| Formula | Case | Functional | Remark | ΔG$_{PC}$ relative to isolated reactants (T = 25 °C) [kJ mol⁻¹] |
|---|---|---|---|---|
| the aqueous oxidation of the Si-As bond of SiH2(OH)-AsH2 (a cluster model of arsenic-doped silicon) by peracetic acid | 3 further explicit waters, etchant at 1 mol/L, multistep oxidation | ωB97M-V/C-PCM//B3LYP-D4 | this method missed its lab check | -368.2 |